First-principles data

At the r²SCAN level, Cr3Si on BeTe(110) shows an interface energy of 2.35 J/m^2.

At the r²SCAN level, the NiSi2/ZnTe(110) metal-semiconductor junction shows an interface energy of 1.14 J/m^2.